Simulation summary

* vacant O site near the boundary between non-crystalline ZrO₂ and non-crystalline Al₂O₃, mixed Al/Zr coordination (2 Al, 1 Zr), 0.1 Å inside a-Al₂O₃ from interface 1: HSE (remark: one site in one model; includes a wider rearrangement of the stack; not converged with the cell's size; a lower structure may be missing; this method missed its lab check) effective correlation energy U (charge +1) -1.25 eV
* interstitial O near the a-Al₂O₃/a-InGaZn₄O₇ interface, amorphous Al₂O₃ layer, 0.1 Å away from interface 1, bonded to 2 oxygen when the charge is +2, and to 2 aluminum and 3 zinc when it is -2: TASK (remark: one site in one model; the defect moves or rebonds away from this site; not converged with the cell's size; its depth differs with its charge; the same calculation in HSE06 missed its lab check) effective correlation energy U (charge 0) -0.03 eV